{"compound": "CsCl-type MgSc", "method": "DFT (r2SCAN)", "electron-phonon interaction constant lambda": 0.314, "electron mean free path (EMFP) at room temperature [nm]": 5.411}